Calculated properties

crystal	space group	system	functional	remark	result
monoclinic HfO2	P21/c, no. 14	-2.25% equibiaxial strain in (001)	DFT (PBEsol)	doubtful	lowest optical phonon frequency at Γ (imaginary shown as negative) 82.64 1/cm
In3AlNP3	Amm2, no. 38	-	DFT (PBEsol)	-	incompressibility 77 GPa